{"compound": "Sc₆SbSe₃", "space_group": "P2₁/m", "method": "r²SCAN", "lowest antisite pair formation energy [eV]": 3.06}
{"compound": "AgCuZnGeTe₄", "space_group": "I4̄", "method": "r²SCAN", "lowest antisite pair formation energy [eV]": -0.03}
{"compound": "B2 ScAg", "space_group": "Pm3̄m", "method": "r²SCAN", "lowest antisite pair formation energy [eV]": 1.59}
{"compound": "SrAg₂SiS₄", "space_group": "I222", "method": "r²SCAN", "lowest antisite pair formation energy [eV]": 0.90}
{"compound": "ScMn₂Al₅", "space_group": "I4/mmm", "method": "r²SCAN", "lowest antisite pair formation energy [eV]": 1.06}
{"compound": "Fe₃Pd₈", "space_group": "C2/m", "method": "r²SCAN", "lowest antisite pair formation energy [eV]": 0.19}
{"compound": "β-NiZn", "space_group": "Pm3̄m", "method": "r²SCAN", "lowest antisite pair formation energy [eV]": 1.12}
{"compound": "Mg₂Rh₃Si", "space_group": "Cmmm", "method": "r²SCAN", "lowest antisite pair formation energy [eV]": 0.16}
{"compound": "Bi₃AsSe₃", "space_group": "R3m", "system": "elements: metals", "method": "r²SCAN", "lowest antisite pair formation energy [eV]": 0.13}
{"compound": "Ag4HgSi2S7", "space_group": "Cc", "method": "r²SCAN", "lowest antisite pair formation energy [eV]": -0.01}
{"compound": "TaRu₃H", "space_group": "Pm3̄m", "method": "r²SCAN", "lowest antisite pair formation energy [eV]": 1.54}
{"compound": "Heusler Ni₂ZrGa", "space_group": "Fm3̄m", "method": "r²SCAN", "lowest antisite pair formation energy [eV]": 1.53}
{"compound": "TaSi", "space_group": "Immm", "method": "r²SCAN", "lowest antisite pair formation energy [eV]": 4.83}
{"compound": "TcFe₁₂", "space_group": "R3̄", "method": "r²SCAN", "lowest antisite pair formation energy [eV]": -0.03}
{"compound": "Al₂BiP", "space_group": "I4̄2d", "method": "r²SCAN+rVV10", "lowest antisite pair formation energy [eV]": 2.66}
{"compound": "SrAgP", "space_group": "P63/mmc", "system": "elements: metals", "method": "r²SCAN", "lowest antisite pair formation energy [eV]": 3.80}
{"compound": "ScGe₂", "space_group": "Cmcm", "method": "r²SCAN", "lowest antisite pair formation energy [eV]": 2.65}
{"compound": "Ca₂HfO₄", "space_group": "Pbca", "system": "elements: metals", "method": "r²SCAN", "lowest antisite pair formation energy [eV]": 1.45}
{"compound": "AgZnGaS₃", "space_group": "Cm", "method": "r²SCAN", "lowest antisite pair formation energy [eV]": 0.20}
{"compound": "Fe14InGe", "space_group": "P4/mmm", "method": "r²SCAN", "lowest antisite pair formation energy [eV]": -0.58}
{"compound": "Zr₅Co₄Ni", "space_group": "P4/mmm", "method": "r²SCAN", "lowest antisite pair formation energy [eV]": 0.13}
{"compound": "Mn3WO6", "space_group": "R-3", "method": "r²SCAN+U", "lowest antisite pair formation energy [eV]": 1.98}
{"compound": "Bi2Sb2S3", "space_group": "R-3m", "method": "r²SCAN+rVV10", "lowest antisite pair formation energy [eV]": 0.44}
{"compound": "Fe₄CoB₂P", "space_group": "I4/mcm", "method": "r²SCAN", "lowest antisite pair formation energy [eV]": -0.30}
{"compound": "Mn₆Co₅Ga", "space_group": "Cmmm", "method": "r²SCAN", "lowest antisite pair formation energy [eV]": -0.28}
{"compound": "WBe3", "space_group": "R-3m", "method": "r²SCAN", "lowest antisite pair formation energy [eV]": 5.39}
{"compound": "ZnGa₂GeN₄", "space_group": "I4̄2m", "method": "r²SCAN", "lowest antisite pair formation energy [eV]": 0.42}
{"compound": "AgCd₂InS₄", "space_group": "Cm", "method": "r²SCAN+rVV10", "lowest antisite pair formation energy [eV]": 0.06}
{"compound": "Sr₂MnAs₂", "space_group": "Cmc2₁", "system": "elements: metals", "method": "r²SCAN", "lowest antisite pair formation energy [eV]": 2.17}
{"compound": "TlLuTe2", "space_group": "R-3m", "method": "r²SCAN+rVV10", "lowest antisite pair formation energy [eV]": 2.32}
{"compound": "Cd₃BeTe₄", "space_group": "P4̄3m", "method": "HSE06", "lowest antisite pair formation energy [eV]": 0.02}
{"compound": "MgZr3O", "space_group": "Cmcm", "method": "r²SCAN", "lowest antisite pair formation energy [eV]": 0.79}